First-principles data

DFT-r2SCAN gives Sn substituting for Ga (site 2 of 4) in Sr3Ga8 (space group C2/m) (1 in 24) a ΔE<sub>sub</sub> of -0.07 eV. vdW-DF-cx predicts that the monoclinic TaNb<sub>2</sub>W<sub>8</sub>(001) surface (space group C2/m) (6.9 Å thin film) has an electronic DOS in a window of about ±0.2 eV centered on the Fermi energy of 0.926 states/eV per atom. DFT (LDA) predicts that Sn-site Cu (6-fold site) in monoclinic tritin tetroxide (Sn<sub>3</sub>O<sub>4</sub>) (space group P2<sub>1</sub>/c) (1-in-12 replacement) (remark: doubtful: it includes the strain energy of another functional's geometry) has a ΔE<sub>sub</sub> of 4.93 eV. rev-vdW-DF2 predicts that La2RhSi3 (space group P6/mmm) has an electronic DOS in a window of about ±0.4 eV centered on the Fermi energy of 0.464 states/eV per atom. WC predicts that Fe2CoGe (space group F-43m) has an electronic DOS in a window of about ±0.4 eV centered on the Fermi energy of 0.646 states/eV per atom, a near-E<sub>F</sub> spin polarization of -3.31 % and a maximum local spin moment of 2.536 Bohr magnetons. HISS gives the tetragonal InGaTe<sub>2</sub>(101) surface (space group I4/mcm) (5.2 Å thin film) a CBM depth below vacuum of 4.14 eV. PET-OMat-S (machine-learned potential) gives tetragonal CaPtCuGa<sub>2</sub> (space group P4/nmm) a formation energy from the elements of -0.60 eV/atom. DFT-HSE06 predicts that Mo-site W (site 1 of 3) in triclinic Mo<sub>3</sub>VS<sub>3</sub>Te<sub>5</sub> (space group P1) (1-in-6 replacement) has an electronic DOS in a window of about ±0.4 eV centered on the Fermi energy of 0.226 states/eV per atom.